When the reaction P-O + CH3OH → P-OCH3 + H-O of one molecule with one P-O bond in phosphorus-doped oxide (PSG) with 1 P per 8 Si (Si32P4O74 cell) (transition state for attack on a representative 1.58 Å P–O bond, attacked P coordinated by 4 O, leaving O by 2 P at 132° to that bond) is calculated with r2SCAN+rVV10 (remark: the glass is a bond-switching model; other bonds change too; the highest of 2 saddles; the H passes by way of another atom), the Bader charge on the attacked P atom is 3.73 e, the Bader charge of the leaving oxygen is -1.47 e, the net Bader charge on the reacting molecule's O is -1.35 e and the QTAIM charge of the transferred H atom is 0.68 e.